When orthorhombic Ni3P3S5Sc7 (space group #25) is calculated with r2SCAN meta-GGA, the ρ is 3.95 g/cm3, the E_compound − E_competing phases is 39 meV per atom, the cohesive energy Ec is 5.42 eV/atom and the DOS(EF) is 0.37 per eV per atom. When rhombohedral CoMn2Y (space group #166) is calculated with r2SCAN meta-GGA (remark: the magnetic order is undecided), the maximum local magnetic moment is 3.37 μB, the saturation magnetisation μ_0M_s is 0.00 T, the absolute spin polarisation at the Fermi level is 0.00 % and the energy advantage of parallel spin alignment over the best alternative arrangement is -42 meV per magnetic atom. When orthorhombic MoOTa (space group #31) is calculated with r2SCAN meta-GGA, the ρ is 11.84 g/cm3, the E_compound − E_competing phases is 249 meV per atom, the cohesive energy Ec is 6.77 eV/atom and the DOS(EF) is 0.48 per eV per atom. We ran r2SCAN meta-GGA on LaMoN3 (space group C2/c) and found that its ρ is 5.63 g/cm3, its E_compound − E_competing phases is -10 meV per atom and its cohesive energy Ec is 5.89 eV/atom. When triclinic As2Cu2MnO8Zn (space group #2) is calculated with r2SCAN+U, the G-modulus is 24 GPa and the elastic modulus (E) is 66 GPa. When monoclinic yttrium nickelate perovskite is calculated with r2SCAN+U, the calculated minimum direct energy gap is 0.53 eV. When cubic AlMnOsTi (space group #216) is calculated with r2SCAN+rVV10, the E_form is -0.52 eV/atom. When orthorhombic Hf5Sc5Si6 (space group #38) is calculated with r2SCAN meta-GGA, the cell volume per atom is 18.6 Å^3/atom. When orthorhombic HfN4Zr2 (space group #62) is calculated with r2SCAN meta-GGA, the ρ is 7.81 g/cm3, the E_compound − E_competing phases is 167 meV per atom and the cohesive energy Ec is 6.94 eV/atom. We ran r2SCAN+rVV10 on monoclinic F8PdZr (space group #14) and found that its ρ is 4.95 g/cm3, its E_compound − E_competing phases is 76 meV per atom and its cohesive energy Ec is 4.41 eV/atom. When rhombohedral Al3Li2Mn5 (space group #166) is calculated with r2SCAN meta-GGA, the cell volume per atom is 14.3 Å^3/atom. We ran r2SCAN meta-GGA on SrTa3Au (space group Pmma) and found that its ρ is 11.94 g/cm3, its E_compound − E_competing phases is 96 meV per atom, its cohesive energy Ec is 6.06 eV/atom and its DOS(EF) is 0.97 per eV per atom. When triclinic B46C13 (space group #1) is calculated with diffusion Monte Carlo on cohesion (with LDA's fixed nodes), the cohesive energy E_coh from diffusion quantum Monte Carlo is 6.47 eV/atom. We ran G0W0 from r2SCAN on orthorhombic LaNb2O6 (space group #62) (start: r²SCAN) and found that its G0W0 electron lifetime at 2 eV is 2.8 fs, its inelastic mean free path (IMFP) of 2 eV electrons from G₀W₀ is 0.1 nm and its inelastic mean free path (IMFP) of 5 eV electrons from G₀W₀ is 0.2 nm. We ran r2SCAN meta-GGA on TiRu2 (space group P-3m1) and found that its net magnetic moment μ is 0.00 Bohr magnetons per atom. We ran r2SCAN meta-GGA on rhombohedral AlNbO3 (space group #148) and found that its ρ is 4.85 g/cm3, its E_compound − E_competing phases is 49 meV per atom and its cohesive energy Ec is 6.61 eV/atom. When monoclinic CuFeInO4 (space group #10) is calculated with r2SCAN+U, the compression modulus is 172 GPa. We ran r2SCAN meta-GGA on orthorhombic Al3HfSi (space group #63) and found that its cell volume per atom is 17.6 Å^3/atom. When Zn3HfO5 (space group Pnma) is calculated with r2SCAN meta-GGA, the net magnetic moment μ is 0.00 Bohr magnetons per atom. When tetragonal CsF2Hg (space group #123) is calculated with r2SCAN meta-GGA, the ρ is 5.60 g/cm3, the E_compound − E_competing phases is 77 meV per atom and the cohesive energy Ec is 2.76 eV/atom. When cubic BaO3Tc (space group #221) (double counting: following, bands: r2scan, kelvin: 600) is calculated with r2SCAN+DMFT at 600 K, the magnetic-ion share of the DMFT DOS at the gap edge where that share is smaller (0 if gapless or if a wide band sets the gap) is 71 %. When monoclinic FeNaO3Zn (space group #9) is calculated with r2SCAN meta-GGA, the G-modulus is 32 GPa and the elastic modulus (E) is 88 GPa. When Mg6ZnFe17O31N (space group P1) is calculated with r2SCAN meta-GGA, the E_form is -1.87 eV/atom. We ran r2SCAN+U on Li5Mn7O16 (space group Pnnm) and found that its G-modulus is 70 GPa and its elastic modulus (E) is 178 GPa.